Calculated properties

| Compound | Case | Method | Remark | Change in vacuum level on surface modification, aligned to the potential in the slab interior [eV] |
|---|---|---|---|---|
| GaN(0001), with OH on three in four of the top Ga atoms and H2O on the rest, after adsorbing 5.7 HF per nm² | 1.05 nm² cell | r²SCAN+rVV10 | a rebuilt layer, which a real surface needn't reach; the polar slab has an unscreened field; the starting surface has a lower form | 0.81 |
| SrO-terminated, hydroxylated and reconstructed tetragonal SrTiO3(001) surface with two-Sr-bridging OH and lattice OH, after exchanging 6.6 OH per nm² for F | 1.21 nm² cell | HSE06//r²SCAN+rVV10 | - | 1.55 |